Simulation summary

Task: estimate the r²SCAN+rVV10 result for the Zn2TeSe (10-10) surface (#156) (outermost layer ZnTe, subsurface ZnSe, from the bulk band edges).
Answer: valence band maximum below the vacuum level 5.3 eV